Computed values

We ran r²SCAN on r²SCAN+rVV10 geometries on a freestanding (101)-oriented tetragonal HfO2 (P42/nmc) thin film with a thickness of 5 cation layers (indexed on a 3.6 × 3.6 × 5.2 Å cell, with 3 HCl taken up on each face per 45 Å² cell) (remark: not checked against measurements; it may have no barrier to the lower form; only metastable) and found that its E_surf (mean of both faces, relative to the crystal and free HCl at 0 K) is -0.02 J m⁻², its formation energy relative to monoclinic P21/c bulk and gas-phase HCl at 0 K is 142.7 meV per cation and its binding energy per adsorbed HCl relative to the pristine film (negative for favorable binding) is -1.240 eV.